First-principles data

* WMnNiAl in F-43m: rev-vdW-DF2 volume 12.7 Å³ per atom
* Hg7Cu in Fmmm: HSE06 hybrid DFT volume 23.1 Å³ per atom
* PdAu5 in Cmmm: vdW-DF3-opt2 volume 17.0 Å³ per atom
* TiCo2In in Fm-3m: DFT-LDA volume 13.0 Å³ per atom
* Mg4InSn in P4/mmm: DFT (PBEsol) volume 25.6 Å³ per atom
* Hf2SnSe6 in P-3m1, (0001) plane strained biaxially by +0.5%: rVV10 volume 26.5 Å³ per atom
* CsRb2MnO4 in I-4: r2SCAN+rVV10 volume 22.8 Å³ per atom
* Ti4CuZn in P4/mmm: PET-OMat-S (machine-learned potential) volume 15.9 Å³ per atom
* ordered Rb2Se0.5Te0.5 in R-3m, (11-20) plane strained biaxially by -2.4%: DFT (PBEsol) volume 44.7 Å³ per atom
* Ga2AlBSb4 in P3m1, (0001) plane strained biaxially by +1%: r2SCAN+SOC volume 26.7 Å³ per atom
* HfTiNbN3 in I4mm, at 3 GPa: r2SCAN meta-GGA volume 10.7 Å³ per atom
* ScCoC2 in P4/nmm: r2SCAN+rVV10 volume 10.0 Å³ per atom
* MgLaRhSi2 in I-4m2: DFT-LDA volume 18.0 Å³ per atom
* quaternary Heusler MnCoNiSn in F-43m, (001) plane strained biaxially by -1%: r2SCAN meta-GGA volume 13.6 Å³ per atom
* Cu2TlGaSe4 in I-4: DFT (PBEsol) volume 23.3 Å³ per atom
* Ga2PSb in I-42d: DFT-LDA volume 23.3 Å³ per atom